Computed values

gas-phase protolysis Sc(Me-amd)Cp2 + N2H4 → Sc(Me-amd)(NH2NH)Cp + CpH, Me-amd: N,N'-dimethylacetamidinate by r2SCAN-D4//ωB97X-D3(BJ) (remark: the same calculation in ωB97M-V missed its lab check on transition metals' reaction enthalpies) -> reaction enthalpy at 298 K 58.6 kJ/mol
gas-phase abstraction Mo((CH3)3CN)2Cl2 + CH3 → Mo(CH3C(CH2)(CH3)N)((CH3)3CN)Cl2 + CH4 by ωB97M-V//ωB97X-D3(BJ) (remark: this method missed its lab check on transition metals' reaction enthalpies; a species has a lower, rearranged form) -> reaction enthalpy at 298 K -10.1 kJ/mol, Gibbs energy of reaction at 100 °C and 1 bar -11.8 kJ/mol, Gibbs energy of reaction at 200 °C and 1 bar -12.1 kJ/mol, Gibbs energy of reaction at 300 °C and 1 bar -12.5 kJ/mol, Gibbs energy of reaction at 400 °C and 1 bar -12.8 kJ/mol
gas-phase ligand-exchange reaction MoHF5 + AlH3 → MoH2F4 + AlH2F by PW6B95-D3(BJ)//ωB97X-D3(BJ) (remark: not checked against measurements; a species has a lower, rearranged form) -> reaction enthalpy at 298 K -134.5 kJ/mol
reaction of In(OH)2Cl with H2O to form In(OH)3 and HCl in the gas phase by r2SCAN-D4//ωB97X-D3(BJ) -> reaction enthalpy at 298 K 84.2 kJ/mol